Calculated properties

Q: What does HSE06 give for KCsMg2P2 (P4mm)?
A: The computed band gap is 2.13 eV.